Calculated properties

RuNiCuAl3 (P3m1)
functional: PBE
density of states within about 0.2 eV of the Fermi level: 0.513 states/eV per atom

natrite (Na2CO3)
functional: r2SCAN
remark: doubtful
hole mass (harmonic mean over directions): 3.090 m_e

Bi2Te3, freestanding sheet, strained +1% along both in-plane axes
functional: PET-OMat-S+D3(BJ) (machine-learned potential)
lowest optical phonon at the zone centre (negative if imaginary): 37.08 cm⁻¹

Mo4Mn6Fe7C5 (Cm)
functional: PBE
formation energy: -0.01 eV/atom